Computed values

When ZrSi2O6 in C2/c is calculated with DFT (r2SCAN), the modulus of rigidity is 57 GPa and the modulus of elasticity is 144 GPa.
When V2TiO7 in Pa-3 is calculated with r2SCAN+U+rVV10, the modulus of rigidity is 35 GPa and the modulus of elasticity is 88 GPa.